We ran r2SCAN on cubic ZrC (No. 225) ([100] tensile deformation with full transverse and shear relaxation) (remark: past the first instability in r2SCAN) and found that its transverse strain (perpendicular to the load and to [010], at 10% tensile strain) is -1.5 %, its transverse strain (perpendicular to the load and to [010], at 12.5% tensile strain) is -1.8 %, its transverse strain (perpendicular to the load and to [010], at 15% tensile strain) is -2.0 %, its transverse strain (perpendicular to the load and to [010], at 17.5% tensile strain) is -2.3 %, its transverse strain (perpendicular to the load and to [010], at 20% tensile strain) is -2.4 % and its transverse strain (perpendicular to the load and to [010], at 22.5% tensile strain) is -2.6 %. We ran HSE06 on Rh on Cd's site in zinc-blende CdTe (F-43m) (remark: a charge may not be stable) and found that its highest stable charge is 1 e. When the reaction ZrF4* + Al* → ZrF3* + AlF* on Al-terminated D023-ZrAl3(110) is calculated with optB88-vdW//rev-vdW-DF2 (remark: this method puts whole depositions too far uphill), the reaction energy (each species adsorbed separately) is 1.03 eV. We ran PBEsol ΔSCF on HSE06 geometries on an In atom (bonded to 5 O at 2.12 to 2.31 Å; 2.9 Å from the defect's centre; 3.5 Å into the amorphous In2O3 from the interface) at an O vacancy with 2 N in place of 2 O beside it (charge +6; 0.7 Å into the amorphous In2O3 from the interface) in a stack of HfO2 on In2O3 (both amorphous) (remark: atoms' shifts narrowly missed their lab check; one small model of the interface; includes a wider rearrangement of the stack; an unsure alignment; atoms move off their sites; the defect has rebonded away from its first site) and found that its core-level In 3d binding-energy shift (relative to the mean line inside the amorphous In2O3 without the defect) is 1.07 eV, its initial-state part of the In 3d shift (relative to the mean line inside the amorphous In2O3 without the defect) is 1.21 eV and its final-state (screening) part of the In 3d shift (relative to the mean line inside the amorphous In2O3 without the defect) is -0.14 eV. We ran RPBE on r²SCAN geometries on Ge on Si's site in Ti5Si3 (P63/mcm) (rich limits set by the pure elements or spontaneous vacancies, ignoring other compounds) (remark: not checked against measurements) and found that its solution energy (Ti-rich, Ge from bulk Ge) is -1.77 eV and its solution energy (Si-rich, Ge from bulk Ge) is 0.23 eV. When the aqueous cleavage of the Si-Ge bond of Si(GeH3)2(OH)-GeH3 (a cluster model of SiGe) by F⁻ with NH4⁺ (3 further explicit waters, etchant at 1 mol/L, its parts already together, associative path) is calculated with ωB97M-V/C-PCM//B3LYP-D4 (remark: this method missed its lab check; the change with temperature is unreliable; ωB97M-V's barriers for Ge and SiGe are far above those from measured etch rates), the log10 of the Eyring rate per bond in s⁻¹ (80 °C, 1 mol/L of preassociated etchant) is 4.4. We ran HSE06 on r²SCAN+rVV10 geometries on polar orthorhombic (Pca21) ZrO2 with Zn on 3.12% of the cation sites and compensating vacancies on 1.56% of the O sites ((001) film, -2% biaxial strain, one Zr31ZnO63 SQS, lowest-barrier unconstrained switching path found, 32 f.u.) (remark: not checked against measurements; the path passes a structure below both polar states) and found that its switching barrier is 29.9 meV per formula unit. When a C atom (in CO2; bonded to 2 O, and to N of the surface) of reacted CO2 (turned into CH2NO2 (with NH2 from the slab, on Hf)) on aminated monoclinic HfO2(001), with 3.8 bridging NH2 and 3.8 bridging OH per nm² (coverage 0.95 per nm²) is calculated with r²SCAN on r²SCAN+rVV10 geometries (remark: the surface is metastable, as it has a lower form; other products may be lower; less sure, as electrons probably drifted into a level that the hole pulls down), the Bader charge of C (with the core hole, counting its charge) is 0.78 e and the adsorbate's gain of Bader electrons with the core hole (which overstates the charge transfer) is 1.00. When MgF2 (P42/mnm) (rutile-type structure, in tension along [110], other stresses relaxed) is calculated with r2SCAN (remark: past the first instability in r2SCAN), the true tensile stress (at 10% tensile strain) is 13.8 GPa, the true tensile stress (at 12.5% tensile strain) is 15.0 GPa, the true tensile stress (at 15% tensile strain) is 15.4 GPa and the true tensile stress (at 17.5% tensile strain) is 14.9 GPa. We ran HSE06 on Al on Ga's site next to Be on Ga's site in wurtzite GaN (P63mc) (charge 0, spin 1/2, about Cs symmetry, nucleus: Ga with 4 N at 1.94 to 1.95 Å, 4.39 Å from the atom with the most spin, mean of 2 alike) (remark: the isotropic part lacks core polarization) and found that its isotropic ⁶⁹Ga hyperfine coupling a is -6.63 MHz and its axial ⁶⁹Ga hyperfine coupling b (A∥ = a + 2b) is 0.74 MHz. We ran r2SCAN on P substituting for Al at the Σ5 (210)[001] symmetric tilt grain boundary in RuAl with the CsCl structure (solute swapped for an Al atom 3.6 Å from the plane of the boundary, one per 1.19 nm² of boundary area) (remark: not checked against measurements) and found that its segregation energy from a substitutional site in bulk RuAl (negative if bound) is 0.09 eV. We ran r²SCAN+rVV10 on the reaction N2H4(g) → N2H3* + H* (dissociative adsorption; N2H3 goes to the Al adatom and H to the N rest atom) at an adatom and the nearest rest atom (bare Al and bare N) on clean (2×2)-reconstructed AlN(000-1) with aluminum adatoms (1.00 nm² supercell) and found that its zero-point correction to the activation barrier (from the adsorbed state) is -0.16 eV, its zero-point correction to the transition-state energy (relative to the separated reactants) is -0.06 eV, its zero-point correction to the adsorption energy before reaction is 0.09 eV and its zero-point correction to the reaction energy (from the separated reactants to the product) is 0.02 eV. When a Mn-on-In substitution in rhombohedral ZnInGaO4 (No. 160) (ordered cell, q = +1, 3 unpaired spins, no phonon-electron scattering, n_def = 1e20 cm⁻³, 300 K, BTE-RTA) is calculated with r²SCAN + T-matrix and Boltzmann transport (remark: this method missed its lab check on dopants that give free carriers; the defect's scattering is probably a little low; leaves out scattering by the defect's spin or reorientation; the change in the bonds probably reaches beyond the atoms calculated; the real, disordered material conducts heat much less well), the phonon frequency (below which 50% of the heat is carried) is 1.7 THz and the phonon mean free path (below which 50% of the heat is carried) is 190 nm. When Fe diffusing interstitially in hexagonal HfB2 (No. 191) is calculated with RPBE on r²SCAN geometries (remark: not checked against measurements; a moment differs between the k-meshes; a structure wasn't relaxed in its final electronic state), the migration barrier (within the (001) plane) is 1.72 eV, the migration barrier (in all three dimensions) is 2.16 eV, the energy of the true interstitial above the lowest form, where it takes a host atom's site is 1.15 eV and the migration barrier as a true interstitial, never resting on a host atom's site is 0.58 eV. When 3C-SiC (F-43m) with Tl on 6.25% of the C sites (3.0×10²¹ cm⁻³) (periodic array of neutral dopants, at the undoped r2SCAN lattice, no spin-orbit coupling) is calculated with TASK on r²SCAN geometries (remark: not checked against measurements; the valence band edge is ill-defined), the shift on doping of the lowest level into which the valence band edge splits (majority spin) is -0.580 eV, the spectral weight of the lowest level into which the valence band edge splits (majority spin) is 68 %, the shift on doping of the second-lowest level into which the valence band edge splits (majority spin) is 2.185 eV and the spectral weight of the second-lowest level into which the valence band edge splits (majority spin) is 23 %. We ran r²SCAN+rVV10 on a surface O atom (bonded to 2 Al, and to Si of the adsorbate; 0.1 Å above the adsorbate-free surface's top heavy atom) beside reacted SiMe2Cl2 (split into C2H6ClSi (on O) and Cl (on Al)) on clean α-Al2O3(0001) (coverage 0.73 × 10¹⁴ cm⁻²) (remark: other products may be lower) and found that its shortest bond length O-Al is 1.85 Å, its longest bond length O-Al is 1.93 Å and its bond length O-Si (to the adsorbate) is 1.69 Å. When the gas-phase ligand exchange MoO2(CH3)Cl + Al(CH3)3 → MoO2(CH3)2 + Al(CH3)2Cl is calculated with transition-state theory with Eckart tunneling on ωB97M-V//ωB97X-D3(BJ) (remark: not checked against measurements; part of the path wasn't followed, so the barrier may be higher; overstated, as the saddle lies below the reactants), the log10 of the reaction probability per collision (100 °C, high-pressure limit) is -0.2, the log10 of the reaction probability per collision (200 °C, high-pressure limit) is -1.1, the log10 of the reaction probability per collision (300 °C, high-pressure limit) is -1.9 and the log10 of the reaction probability per collision (400 °C, high-pressure limit) is -2.4. We ran r²SCAN+rVV10 on rock salt-type AlN:In,Gd (12.5% In, 12.5% Gd, relative to all cations) (unstressed, disorder represented by a single Al36In6Gd6N48 quasirandom cell) and found that its effective coordination number of Al is 5.3, its mean bond length of Al is 2.046 Å, its effective coordination number of Gd is 5.9, its mean bond length of Gd is 2.321 Å, its effective coordination number of In is 5.7 and its mean bond length of In is 2.232 Å. We ran r2SCAN on an O atom (bonded to 3 Ga; 3.76 Å from the defect) at interstitial H (charge +1; as a hydroxyl; nearest metals Ga at 2.5 Å, Ga at 2.6 Å, In at 2.7 Å, Ga at 3.2 Å and Ga at 3.4 Å) in amorphous In-Ga oxide (In:Ga = 1:5) (remark: not checked against measurements; a learned potential made the glass; includes a lasting rearrangement of the glass; without the cell's charged background, about 0.2 eV higher per unit of positive charge; with the core hole its sign may differ) and found that its initial-state O 1s binding-energy shift (relative to its element's mean in the defect-free film) is 0.57 eV and its initial-state O 1s binding-energy shift (relative to the same atom without the defect) is -0.02 eV. We ran RPBE//rev-vdW-DF2 on the reaction Cu(acac)2* + H* → Cu(acac)* + Hacac* on Al/Cu-terminated θ-CuAl2(101) (Hacac: acetylacetone (enol), acac: acetylacetonate) (remark: the path may rise further; the barrier may be far too high, as the path may not begin at the reactant's lowest pose; only an estimate, as no saddle converged) and found that its activation barrier from the separately adsorbed reactants is 1.49 eV. We ran LAK on r²SCAN geometries on rutile-phase GeO2 (space group P42/mnm) with 2.08% of the O atoms replaced by F (1.5×10²¹ cm⁻³) (neutral dopants in a periodic supercell, undoped r2SCAN lattice parameters, without SOC) (remark: not checked against measurements) and found that its band velocity relative to the undoped band's (corrected for the array's band folding, at the Fermi surface) is 0.99, its spectral weight kept by the unfolded band (at the Fermi surface) is 97 %, its share of the band on F (at the Fermi surface) is 1.0 % and its share of the band on the replaced atom before doping (at the Fermi surface) is 0.9 %. We ran PBEsol ΔSCF on r²SCAN+rVV10 geometries on an O atom (in C2H2F3O2; bonded to C, and to Si of the surface) of reacted CF3COOH (turned into C2H2F3O2 (with H from the slab, on Si)) on H/Si(111) (1 ML, one H on each top Si) (coverage 0.87 × 10¹⁴ cm⁻²) (remark: other products may be lower) and found that its core-level O 1s binding energy (from the vacuum level of the adsorbate-free surface, calibrated to one measured line) is 536.88 eV. We ran DD-PBE0 on HSE06 geometries on a Sr-on-Zr substitution complexed with a Nb-on-Zr substitution in monoclinic ZrO2 (No. 14) (charge 0, spin 1/2, about C1 symmetry, nucleus: Zr with 7 O at 1.98 to 2.49 Å, 2.1 Å from the atom with the most spin) (remark: this charge is never the stable one; the isotropic part lacks core polarization) and found that its axial ⁹¹Zr hyperfine coupling b (A∥ = a + 2b) is -0.93 MHz. We ran r2SCAN on a Zn atom (bonded to 4 O; 3.93 Å from the defect) at an O vacancy (charge +2; the missing O was bonded to 1 In and 2 Zn; nearest metals Zn at 1.9 Å, Zn at 2.2 Å, Zn at 2.6 Å, In at 3.0 Å and In at 3.4 Å) in amorphous In-Ga-Zn oxide (In:Ga:Zn = 1:1:4) (remark: such values missed their lab check; a learned potential made the glass) and found that its quadrupole coupling C_Q of ⁶⁷Zn is -13.8 MHz and its field-gradient asymmetry η is 0.84. When Pd in place of one Si atom 4.6 Å below the Si-terminated NiSi2(111) surface is calculated with r²SCAN+rVV10 on rescaled rev-vdW-DF2 geometries (remark: the same calculation in rev-vdW-DF2 missed its lab check on pure metals), the substitution energy (Pd taken from solid Pd, Si returned to solid Si) is -0.43 eV. When Mo(CO)6 adsorbed on fluorinated bixbyite Y2O3(111) with 3.1 bridging F per nm² (adsorbed without dissociation, 0.52/nm²) is calculated with r²SCAN+rVV10 (remark: a bond of the surface opens), the net Bader charge on the adsorbate is -0.39 e and the vacuum level shift on adsorption is 0.58 eV. When the reaction Rh(CH2CHCH2)3* + O* → Rh(CH2CHCH2)2* + CH2CHCH2O* on Rh(111) is calculated with harmonic transition-state theory on rev-vdW-DF2 (remark: this method missed its lab check on barriers; a lower path, on which other bonds change too, may exist; the barrier may be far too high, as the path may not begin at the reactant's lowest pose; only an estimate, as no saddle converged), the log10 of the forward rate constant in s⁻¹ (200 °C, per site at unit coverages) is 4.1, the log10 of the forward rate constant in s⁻¹ (300 °C, per site at unit coverages) is 5.7 and the log10 of the forward rate constant in s⁻¹ (400 °C, per site at unit coverages) is 6.8. We ran rev-vdW-DF2 on rescaled r²SCAN+rVV10 geometries on cleavage fracture on (0001) planes in rhombohedral Sb2Te3 (No. 166) (tetradymite structure, cleaved between atomic planes 2.98 Å apart, Te-terminated on both sides) (remark: not checked against measurements) and found that its relaxed work of separation (both faces together, in the 1×1 cell) is 0.318 J/m², its rigid work of separation (both faces together, unrelaxed) is 0.317 J/m² and its peak traction (in rigid separation, estimated at r2SCAN+rVV10's peak opening) is 1.11 GPa. We ran PBE0-D3(BJ)//ωB97X-D3(BJ) on the gas-phase dissociative electron attachment e⁻ + SbCl2(OiPr) → SbCl(OiPr) + Cl⁻ (remark: not checked against measurements) and found that its thermochemical threshold energy at 0 K is 0.03 eV. When the reaction AlH3(N(CH3)3)* → AlH2(N(CH3)3)* + H* on Ir(111) precovered with 6.8 Cl per nm² (1.03 nm² cell) is calculated with r²SCAN+rVV10//rev-vdW-DF2 (remark: the same calculation in rev-vdW-DF2 missed its lab check on clean surfaces' barriers; an adsorbed state may be short-lived; it may split as it lands; the saddle has no imaginary mode on a rigid slab), the activation barrier from the adsorbed reactant is 0.26 eV. When inward migration of chlorine at the Ni/Si-terminated (111) surface of NiSi (axes b < a < c, 1.3 Cl atoms/nm², from its most stable site on the surface to that 2.15 to 4.3 Å deep) is calculated with rev-vdW-DF2 (remark: not checked against measurements; a whole plane shifted sideways, so it may depend on the slab's size; the saddle leads to a state with a displaced host atom), the overall barrier (without zero-point energy) is 6.88 eV. When a Ge-on-La substitution complexed with a Ge-on-La substitution in hexagonal La2O3 (No. 164) (charge -1, spin 1/2, about C1 symmetry, nucleus: O with 4 La at 2.30 to 2.56 Å, part of the defect, 3.38 Å from the atom with the most spin) is calculated with HSE06 (remark: this charge is never the stable one), the isotropic ¹⁷O hyperfine coupling a is -0.31 MHz, the axial ¹⁷O hyperfine coupling b (A∥ = a + 2b) is -0.22 MHz, the quadrupole coupling eQVzz/h of ¹⁷O is -1.09 MHz, the field-gradient asymmetry η is 0.06 and the net spin on the atom (in its Voronoi cell) is 0.000 electrons.